First-principles data

We ran PET-MAD-S 1.6 (machine-learned potential) on K₂Li₂HfSe₄ in C2/m, monoclinic and found that its K_0 is 33 GPa.